Computed values

Task: estimate the r²SCAN result for S on C's site next to Si on C's site in 4H-SiC in P63mc (4H polytype, charge 0, C1 symmetry).
Answer: mean distance from Si to 4 Si neighbours (for the defect's Si) 2.145 Å and net spin moment 0 μB